[HSE06 + one-dimensional multiphonon theory] α-Al2O3 in R-3c, interstitial Co, net spin 2 μB at charge +1 and 1 μB at charge 0 (remark: one charge is never the lowest (negative U); from an extrapolated curve; other routes probably dominate; such values missed their lab check badly, and real capture can be far faster): electron trapping cross-section at 300 K, direct multiphonon mechanism, trap charge +1 before capture = 9.6e-24 cm², electron trapping cross-section at 450 K, direct multiphonon mechanism, trap charge +1 before capture = 2.1e-22 cm², direct multiphonon electron capture coefficient at 300 K for the defect in charge state +1 = 1.8e-16 cm³/s, apparent activation energy for thermally activated electron capture, from σn(T) near 300 K, capture at charge +1 = 0.23 eV
[r2SCAN + T-matrix and Boltzmann transport] β-Si3N4 in P63/m, interstitial H atom (H(i)), q = -1, defect density 1×10²⁰ cm⁻³, without phonon-carrier scattering, orientational average (remark: this method missed its lab check on dopants that give free carriers; the defect's scattering is probably a little low; this method makes the pure crystal's conductivity far too high): defect-induced thermal resistivity at 300 K = 2.2 m K/kW
[HSE06 (partly with r2SCAN force constants) + T-matrix and Boltzmann transport] cubic BAs in F-43m, interstitial H, neutral, 1 unpaired electron (remark: the same calculation in r2SCAN missed its lab check; leaves out scattering by the defect's spin or reorientation; from a small supercell, whose images affect the defect strongly; rough, as an atom is too loosely held to be harmonic): defect concentration for a 10% reduction in lattice thermal conductivity at 300 K = 6.6e+17 per cm³, defect concentration for a 50% reduction in lattice thermal conductivity at 300 K = 7.4e+18 per cm³
[rev-vdW-DF2//r2SCAN+rVV10] Ru(0001) with 4.0×10¹⁴ Cl/cm² on its terrace, etch step *RuCl3 + *Cl → RuCl4(g) (the Ru is an adatom, and takes Cl from the terrace), surface area of 1.01 nm² per cell (remark: not checked against measurements; a structure isn't fully relaxed; its electronic state is in doubt; the open-shell product is less sure): reaction energy to the separated products = 5.80 eV
[r2SCAN+rVV10] (0001)-oriented AlN with three-quarters of a monolayer of fluorine atoms, referenced to the topmost aluminum layer, surface Al atom (bonded to 3 N, and to Cl of the adsorbate; 1.7 Å below the adsorbate-free surface's top heavy atom) beside reacted AlMe2Cl (split into C2H6Al (on Al and F) and Cl (on Al)), 1.00 nm⁻² coverage (remark: the slab has an unscreened polarization field; other products may be lower): smallest bond length d(Al–N) = 1.88 Å, longest Al-N bond distance = 1.91 Å, aluminum–chlorine bond distance to the adsorbate = 2.14 Å
[rev-vdW-DF2] COOH adsorbate on the Co/Si-terminated CoSi(100) facet (remark: this method missed its lab check): formation energy referenced to gas-phase H2O, CH4 and H2 = 0.97 eV
[optB88-vdW//rev-vdW-DF2] CN adsorbed on Cu(111) (remark: the same calculation in rev-vdW-DF2 missed its lab check): formation energy referenced to gas-phase CH4, NH3 and H2 = 2.61 eV
[r2SCAN+rVV10//rev-vdW-DF2] CN/NiSi2(111) (Si-terminated) (remark: the same calculation in rev-vdW-DF2 missed its lab check): formation energy referenced to gas-phase CH4, NH3 and H2 = 2.86 eV
[transition-state theory on r2SCAN+rVV10] Ge(001)-(2×1):H surface, apart from the reacting sites, reaction SiH3Cl(g) → SiH3* + Cl* (dissociative adsorption) at the two atoms of one dimer (bare Ge and bare Ge), A = 2.56 nm² per surface cell (remark: this method missed its lab check on barriers): log10 r (r in s⁻¹ per free site), from the gas phase at 1 Torr and 300 °C = 1.5, log10 r (r in s⁻¹ per free site), from the gas phase at 1 Torr and 400 °C = 1.6, log10 r (r in s⁻¹ per free site), from the gas phase at 1 Torr and 500 °C = 1.7, log10 of the rate coefficient in s⁻¹ for crossing the barrier out of the adsorbed state at 300 °C = 8.7, log10 of the rate coefficient in s⁻¹ for crossing the barrier out of the adsorbed state at 400 °C = 9.2, log10 of the rate coefficient in s⁻¹ for crossing the barrier out of the adsorbed state at 500 °C = 9.5
[ωB97X-D3(BJ)] activated complex of the gas-phase reaction in which SiH4 silylates SiH3Cl to yield Si2H6 and HCl, on the singlet potential energy surface: unsigned imaginary frequency νi = 986 cm^-1, Si···H separation in the additional bonding contact between the reactants = 1.70 Å, Mayer bond order of the additional Si–H bond between the two reactants = 0.30, Hirshfeld fragment charge (first reactant) = -0.19 e
[ωB97X-D3(BJ)] gas-phase reaction CoCp(CO) + Si(OH)(CH3)(OSiH3)2 → CoH(OSi(CH3)(OSiH3)2)Cp(CO), second reactant: a molecular model of a silanol beside a methyl; surface modeled: a low-k organosilicate: S(TS) − S(separated reactants) at 298 K and 1 bar on the singlet spin surface = -227.8 J/(mol K), vibrational zero-point component of Δ‡H on the singlet PES referenced to the separated reactants = -0.9 kJ/mol
[B3LYP-D4/C-PCM with 12 explicit outer waters] aqueous-phase [Cu(C2H3O2)2(H2O)3], square pyramidal, doublet, ligand bound by 2 carboxyl O; ligand, in any protonation state: acetate: average bond distance between Cu and the carboxyl O of the ligand = 2.018 Å, average copper–water bond length = 2.085 Å, number of hydrogen bonds donated to outer-sphere water molecules = 4, H-bond count with outer waters (solute as acceptor) = 6